{"formula": "gaseous SiI3OCH(CH3)2", "xc": "PBE0-D3(BJ)", "upper end of the Si-I bond length range [angstrom]": 2.44}